{"formula": "trigonal ordered Zr0.5Ti0.5Se1.5Te0.5", "sg": "P3m1", "case": "Nb_{Ti}, 1/4 substitution", "xc": "HSE06+D3(BJ)", "electronic density of states near the Fermi level (within about 0.4 eV) [states/eV per atom]": 0.238}
{"formula": "SnGe11", "sg": "Pm", "case": "Sb substituting for Ge (site 1 of 11), 1 in 44", "xc": "HSE06", "remark": "doubtful", "electronic density of states near the Fermi level (within about 0.4 eV) [states/eV per atom]": 0.102}